Calculated properties

The (100) surface of AgCu6 in Immm (5.3 Å film) was studied in HISS, where its WF equals 4.26 eV.
A (11-20) slab of LiSrP in P63/mmc, No. 194 (10.9-Å-thick slab) was studied in PET-MAD-S 1.6 (machine-learned potential), where its specific surface energy equals 0.98 J m-2.
Within DFT-HSE06, Sn substituting for As (site 2 of 2) in Cs2As3 in Fmmm (1 in 18) is found to have an a-axis lattice constant of 9.891 Å, a b-axis length of 10.54 Å, a lattice constant c of 16.09 Å, an average distance from the impurity site to the 2 nearest atoms of 2.577 Å and a relative variation of the volume per atom of 1.903 %.
Within DFT-HSE06, a neutral In vacancy in Ca3InN3 in P63/m (28-atom cell) (remark: doubtful) is found to have a theoretical maximum bandgap in the neighbourhood of the Fermi energy of 0.833 eV.